We ran r2SCAN and r2SCAN+rVV10 on monoclinic SbS2 in #12 and found that its static εr is 127.

When rhombohedral rubidium bismuth fluoride RbBiF6 in #148 is calculated with r²SCAN, the static εr is 5.

When orthorhombic magnesium chromium oxide MgCr2O6 in #38 is calculated with r2SCAN+U and HSE06, the static εr is 6.

When α-Li3BN2 is calculated with r²SCAN, the static εr is 16.

We ran r2SCAN and r2SCAN+rVV10 on orthorhombic barium yttrium telluride BaY2Te4 in #62 and found that its static εr is 15.

We ran r2SCAN and HSE06 on triclinic AuRu(PO4)2 in #2 and found that its static εr is 9.

When Y2WO6 in P212121 is calculated with r²SCAN, the static εr is 24.

When tetragonal FeON in #139 is calculated with r2SCAN and PBEsol+U, the static εr is 35.

When triclinic Zn2Fe(PO4)2 in #2 is calculated with r2SCAN+U and HSE06, the static εr is 8.

We ran r2SCAN+U and PBEsol+U on monoclinic barium cobalt manganese oxide Ba3CoMn2O9 in #12 and found that its static εr is 21.

When orthorhombic magnesium zinc cobalt oxide Mg14ZnCoO16 in #47 is calculated with r2SCAN+U and HSE06, the static εr is 10.

We ran r2SCAN and r2SCAN+rVV10 on tetragonal Ba2GeSb4S10 in #135 and found that its static εr is 20.

When monoclinic Ca2AgSbO6 in #11 is calculated with r²SCAN, the static εr is 15.

When Zr3Ni4Bi4 in I-42m is calculated with r²SCAN, the static εr is 24.

We ran r²SCAN on monoclinic LiLa(CO3)2 in #15 and found that its static εr is 9.

We ran r2SCAN and HSE06 on monoclinic CuF2 in P21/c and found that its static εr is 5.